1. amorphous InGaZnO4 of low density (4.75 g/cm³), O atom (bonded to 2 In, 1 Ga and 1 Zn; 1.92 Å from the defect) at interstitial H (charge +1; as a hydroxyl; nearest metals Zn at 2.3 Å, Zn at 2.4 Å, In at 2.6 Å, Zn at 2.7 Å and Ga at 2.9 Å): r2SCAN (remark: not checked against measurements; a learned potential made the glass; without the cell's charged background, about 0.2 eV higher per unit of positive charge; with the core hole its sign may differ) O 1s binding energy shift in the initial-state approximation, relative to the O mean in the pristine film 0.10 eV, initial-state ΔBE(O 1s) vs. the same atom without the defect 0.21 eV